Calculations on the H-transfer step from adsorbed CH3C(O)O to the Mo(321) surface, CH3C(O)O* → CH2C(O)O* + H* with r2SCAN+rVV10//rev-vdW-DF2 (remark: not checked against measurements) yield a surface reaction energy ΔE, each adsorbate in its own cell of -0.45 eV.
With r2SCAN+rVV10//rev-vdW-DF2, we obtain for the reaction RuOF3* → RuF3* + O* on Ru(0001) (remark: this method puts whole depositions too far uphill) a surface reaction energy ΔE, each adsorbate in its own cell of -0.84 eV.